| Crystal | Symmetry | Functional | Remark | ΔH_mix relative to WAlO₄ (Cmmm) and WAlS₄ (Cmmm) [meV/atom] |
|---|---|---|---|---|
| orthorhombic W₂Al₂SO₇ | Imm2 | PET-OMAD-S (machine-learned potential) | doubtful: the cell and its end members may not have kept one structure | 185.3 |
| W2Al2S5O3 | Imm2 | DFT (PBEsol) | doubtful: the cell and its end members may not have kept one structure | 59.91 |